the aqueous equilibrium [Sc(H2PO4)(H2O)5]²⁺ ⇌ [Sc(HPO4)(H2O)5]⁺ + H⁺, ligand, in any protonation state: phosphate
functional: LC-ωPBE-D3(BJ)/SMD//B3LYP-D4 with no outer waters and a literature proton hydration energy
remark: the same calculation in ωB97M-V/SMD missed its lab check; the method's mean absolute error on like measurements is 4.1 log units
pKa (25 °C): 2.6

gaseous SiMe(NMe2)3, name: tris(dimethylamino)(methyl)silane
functional: G0W0@ωB97X-D3(BJ)//ωB97X-D3(BJ)
binding energy of occupied level 7 counted down from the HOMO, degenerate levels counted once: 14.9 eV
binding energy of occupied level 8 counted down from the HOMO, degenerate levels counted once: 15.4 eV
binding energy of occupied level 9 counted down from the HOMO, degenerate levels counted once: 16.2 eV
binding energy of occupied level 10 counted down from the HOMO, degenerate levels counted once: 17.1 eV

surface reaction MoO2Cl2_ad → MoOCl2_ad + O_ad on Si-terminated MoSi2(112) (tetragonal phase) in the presence of 4.8 coadsorbed Cl per nm², 1.24 nm² cell
functional: harmonic transition-state theory on RPBE//rev-vdW-DF2
remark: the surface itself rearranges; the layer rearranges into a higher form than its reference, and a lower one may exist; the saddle has no imaginary mode on a rigid slab; may be too fast, as any rise to the separated fragments isn't counted; the reactant is unbound in this method, so this means little
log10 of the forward rate constant in s⁻¹ at 200 °C: 9.0
log10 of the forward rate constant in s⁻¹ at 300 °C: 9.7
log10 of the forward rate constant in s⁻¹ at 400 °C: 10.1

clean (001) face of HfO2 in the monoclinic phase, Cl atom (bonded to Si, and to Hf of the surface) of intact adsorbed SiMe3Cl, coverage 0.95 per nm²
functional: HSE06 ΔSCF on r2SCAN+rVV10 geometries
remark: not checked against measurements; the surface is metastable, as it has a lower form; at best metastable, as a reacted form is lower; a bond of the surface opens
Cl 2p3/2 binding energy shift relative to Cl bonded to Si in gas-phase trimethylchlorosilane: 1.04 eV

SiO2/4H-SiC(11-20) structure after nitridation, C atom (bonded to 1 C at 1.65 Å and 3 Si at 1.91 to 1.95 Å; bonded to the added C; 5.5 Å into the 4H-SiC from the interface) at C on Si's site (charge 0; 6.8 Å into the 4H-SiC from the interface) in a stack
functional: HSE06 ΔSCF
remark: atoms' shifts narrowly missed their lab check; one small model of the interface
shift in the carbon 1s core-electron binding energy from its mean inside the pristine 4H-SiC: 0.67 eV

a shorted capacitor of polar (Pca21) Hf0.5Zr0.5O2 (001) between Ti-ended TiN(111) electrodes, 8 cation planes thick, ordered alloy, rock-salt TiN strained to fit the film, abrupt single-domain model, polarization counted from cubic fluorite, with Y in place of all the outermost cations and 1/2 O removed for each outermost cation at its top interface, polarized toward the top interface, planes counted from the interface that the polarization points away from
functional: r2SCAN+rVV10
remark: not checked against measurements
local density of states at the Fermi energy in cation plane 7: 0.018 per eV per cation
local density of states at the Fermi energy in cation plane 8: 0.17 per eV per cation

a (110) superlattice of perovskite BaTiO3 and BaSnO3, 3 and 1 cation planes in turn, stress-free, space group Pmm2, pseudocubic axes a ≤ b
functional: DFT-PBEsol
remark: the same calculation in r2SCAN+rVV10 missed its lab check; the cell is polar, so this may be a frozen ferroelectric's response
soft-mode frequency along the a axis: 74 1/cm
soft-mode frequency (E ∥ b): 74 1/cm
soft phonon frequency for polarization along c: 139 1/cm
soft-mode fraction of the ionic dielectric constant along a: 0.30
soft-mode fraction of the ionic dielectric tensor component ε_ion,bb: 0.30
ratio of the soft-mode dielectric strength to the ionic permittivity along c: 0.19

α-cristobalite SiO2(101) with 4.9 single silanols per nm², reaction Zn-O-H* + AlMe3 → Zn-O-AlMe2* + CH4 (next cycle's ligand exchange; following O-H* + ZnMe2 → O-ZnMe* + CH4 and then O-ZnMe* + H2O → O-Zn(OH)* + CH4; the grafted Zn is bonded to one O and one OH of the surface), 1.63 nm² cell
functional: RPBE//r2SCAN+rVV10
remark: r2SCAN+rVV10 missed its lab check on barriers
ΔE‡ relative to the adsorbed reactants: 1.15 eV
transition-state energy relative to the separated reactants: 0.07 eV
ΔE‡_rev (adsorbed products → TS): 1.43 eV

Ta at the Σ5 (001) twist grain boundary in fcc Ir, substituting on the most compressed Ir site, one solute atom per 0.74 nm²
functional: DFT-r2SCAN
remark: this method missed its lab check
segregation energy ΔE_seg from a bulk Ir substitutional site (negative if bound): 0.16 eV

amorphous In-Ga-Zn oxide (In:Ga:Zn = 2:3:1), Ga atom (bonded to 5 O at 1.85 to 1.99 Å), defect-free, quenched sample 4
functional: DFT-r2SCAN
remark: such values missed their lab check; a learned potential made the glass; the sign means little, as η is near 1
C_Q(⁷¹Ga): -7.1 MHz
electric field gradient asymmetry parameter: 0.92

Bi/Pt(111) (single adatom, B step, triangular microfacet)
functional: transition-state theory on PBEsol
remark: the same calculation in r2SCAN+rVV10 missed its lab check on barriers
single-path hop rate of a step-attached adatom along the step foot at 25 °C: 94 s⁻¹
single-path hop rate of a step-attached adatom along the step foot at 100 °C: 9900 s⁻¹
single-path hop rate of a step-attached adatom along the step foot at 250 °C: 2e+06 s⁻¹
single-path hop rate of a step-attached adatom along the step foot at 400 °C: 3.8e+07 s⁻¹

thermal ALD of CuAl on Al/Cu-terminated η2-CuAl(001) (axes b < c < a) from Cu(hfac)(vtms), then Al(C2H5)3, doses: 10 Pa for 2 s then 100 Pa for 10 s, with 5 s purges, hfac: hexafluoroacetylacetonate, vtms: vinyltrimethylsilane, SiC5H12
functional: a mean-field microkinetic model on r2SCAN+rVV10//rev-vdW-DF2 (worse than guessing on published processes)
remark: this model missed its lab check; the precursor already loosens a ligand as it lands; the model has no sink for the precursor's carbon, so any that stays limits growth; saturation is unsure, as dense layers rebuild the surface; no growth of CuAl, with solid C favoured; that may be false, as this functional puts deposition too far uphill; the co-reactant alone keeps depositing its own metal
net Al atom uptake per ALD cycle at 400 °C: 0.010 atoms/nm²
net Cu atom uptake per ALD cycle at 400 °C: 0.00 atoms/nm²

alpha-quartz GeO2 (P3121), Zr on Ge's site
functional: DD-RSH-CAM
remark: a charge may not be stable
classical barrier for nonradiative electron capture in the +1 charge state: 1.22 eV

SiC (F-43m), substitutional V on the Si site at the C-core 90° Shockley partial, Burgers vector 1/6⟨112⟩, line along ⟨110⟩, glide plane (111), core structure: glide set, with the double-period reconstruction, one defect per 12.3 Å of line
functional: DFT-r2SCAN
remark: not checked against measurements
charge transition level ε(+1/0) at the dislocation core, relative to the bulk VBM: 0.70 eV
charge transition level ε(0/-1) at the dislocation core, relative to the bulk VBM: 1.64 eV
ε(+1/0) − E_VBM in the bulk: 1.07 eV

cubic GaP, point defect Sn_P, charge +1, spin 1, about C3v symmetry, nucleus: P with 4 Ga at 2.32 to 2.37 Å, 3.99 Å from the atom with the most spin, mean of 3 alike
functional: DFT-HSE06
remark: the ground state is unsure; the isotropic part lacks core polarization
eigenvalue of A(³¹P) closest to zero: -1.36 MHz
³¹P principal hyperfine coupling constant (intermediate in magnitude): -3.38 MHz
largest-magnitude principal value of the ³¹P hyperfine tensor: 13.3 MHz

amorphous Ga2O3, O atom (bonded to 3 Ga; 3.65 Å from the defect) at interstitial H (charge -1; as a hydroxyl; nearest metals Ga at 2.5 Å, Ga at 2.5 Å, Ga at 2.7 Å, Ga at 2.9 Å and Ga at 3.1 Å)
functional: DFT-r2SCAN
remark: not checked against measurements; a learned potential made the glass; metals trap two of the electrons; without the cell's charged background, about 0.2 eV higher per unit of positive charge; with the core hole its sign may differ
O 1s XPS binding energy shift (initial-state approximation) referenced to the mean of all O sites in the defect-free film: 0.41 eV
initial-state O 1s core-level shift (CLS) from the same atom's binding energy in the pristine structure: 0.05 eV